Computed values

[PBE+D3(BJ)] tantalum tungsten rhenium selenide TaW₂ReSe₈ [Pmm2], Cr_W defect (site 1 of 2), 1 in 4: ΔE_sub = 0.25 eV
[PW91] Al₂PSb [P4̄m2], Zn_Al defect, 1 in 16 (remark: doubtful: it includes the strain energy of another functional's geometry): ΔE_sub = 0.77 eV
[MACE-MPA-0 (machine-learned potential)] CuPt-ordered InGaAs₂ [R3m], Si_Ga defect, 1 in 7: ΔE_sub = 1.11 eV
[LDA] WMo3Se8 [Pmm2], Ta substituting for Mo (site 1 of 3), 1 in 6 (remark: doubtful: it includes the strain energy of another functional's geometry): ΔE_sub = -0.25 eV